Simulation summary

At the r2SCAN+rVV10 level, an isolated slab of 8 cation layers cleaved from bulk Fm-3m fluorite CeO₂ parallel to (110) (biaxially strained by +2%, no adsorbates) (remark: not checked against measurements) shows a layer-averaged bond length for cation layer 1 (layer 1 outermost, both faces averaged) of 2.282 angstrom, a layer-averaged bond length for cation layer 2 (layer 1 outermost, both faces averaged) of 2.366 angstrom, a layer-averaged bond length for cation layer 3 (layer 1 outermost, both faces averaged) of 2.363 angstrom and a layer-averaged bond length for cation layer 4 (layer 1 outermost, both faces averaged) of 2.366 angstrom.
According to r2SCAN+rVV10, a slab model of the antipolar orthorhombic Pbca ZrO₂ (001) surface (free-standing, 6 cation layers) (O exchanged for NH on both surfaces at 2 per 53 Å² each, indexed to lattice parameters 10.1, 5.3 and 5.1 Å) (remark: not checked against measurements) has a layer-averaged bond length for cation layer 1 (layer 1 outermost, both faces averaged) of 2.081 angstrom, a layer-averaged bond length for cation layer 2 (layer 1 outermost, both faces averaged) of 2.154 angstrom and a layer-averaged bond length for cation layer 3 (layer 1 outermost, both faces averaged) of 2.150 angstrom.
At the r2SCAN+rVV10 level, an M-phase (P21/c) HfO₂ (1̄11) film with 6 layers of metal ions and vacuum on both sides (with 2 adsorbed H₂O per face in a 44 Å² surface unit cell) (remark: not checked against measurements) shows a layer-averaged bond length for cation layer 1 (layer 1 outermost, both faces averaged) of 2.128 angstrom, a layer-averaged bond length for cation layer 2 (layer 1 outermost, both faces averaged) of 2.124 angstrom and a layer-averaged bond length for cation layer 3 (layer 1 outermost, both faces averaged) of 2.123 angstrom.